Computed values

ωB97M-V/C-PCM//B3LYP-D4 predicts that the aqueous cleavage of the Si-O bond of Si(OH)3-OSiF3 (a cluster model of SiO2) by acid hydrolysis with H3O⁺ (3 further explicit waters, etchant at 1 mol/L, associative path) (remark: this method missed its lab check; the change with temperature is unreliable; probably too high, as the hydronium must stay beside the bond) has a log10 of the pseudo-first-order Eyring rate constant per bond in s⁻¹ at 80 °C and 1 mol/L etchant of -1.2 and a log10 of the pseudo-first-order Eyring rate constant per bond in s⁻¹ at 160 °C and 1 mol/L etchant of -0.3. LC-ωPBE-D3(BJ)/SMD//B3LYP-D4 gives the aqueous oxidation of the Ge-Si bond of Ge(OSiH3)(SiH3)2-SiH3 (a cluster model of SiGe under its native oxide) by HO2⁻ (3 further explicit waters, etchant at 1 mol/L, multistep oxidation) (remark: this method missed its lab check; the change with temperature is unreliable; ωB97M-V's barriers for Ge and SiGe are far above those from measured etch rates) a log10 of the pseudo-first-order Eyring rate constant per bond in s⁻¹ at 80 °C and 1 mol/L etchant of 3.5. r2SCAN-D4/SMD//B3LYP-D4 predicts that the aqueous cleavage of the Si-O bond of Si(OH)-O at a corner of the cage Si4O6, whose other corners bear H (a cluster model of SiO2) by HF (3 further explicit waters, etchant at 1 mol/L, associative path) (remark: this method missed its lab check; the change with temperature is unreliable) has a log10 of the pseudo-first-order Eyring rate constant per bond in s⁻¹ at 80 °C and 1 mol/L etchant of 5.6. r2SCAN-D4/SMD//B3LYP-D4 predicts that the aqueous cleavage of the Si-H bond of Si(SiH3)3-H (a cluster model of silicon) by HF with H3O⁺ (3 further explicit waters, etchant at 1 mol/L, its parts already together, direct path with no adduct) (remark: this method missed its lab check; the change with temperature is unreliable) has a log10 of the pseudo-first-order Eyring rate constant per bond in s⁻¹ at 80 °C and 1 mol/L preassociated etchant of -4.2.